* Ba5SSe4 (space group Immm), +2.4% uniaxial strain along [010], other dimensions held: r²SCAN (remark: without LO-TO splitting) highest-frequency Γ mode without LO–TO splitting 195 1/cm
* Mg3GaN3 (space group #123): HSE (remark: without LO-TO splitting) highest-frequency Γ mode without LO–TO splitting 853 1/cm
* PbCd3S4 (space group Cm), +3% biaxial strain in the (100) plane: r²SCAN (remark: without LO-TO splitting) highest-frequency Γ mode without LO–TO splitting 296 1/cm
* HfNb2Au9 (space group #164): r²SCAN (remark: doubtful: a missing or small moment may come from starting with too little spin, or none; without LO-TO splitting) highest-frequency Γ mode without LO–TO splitting 143 1/cm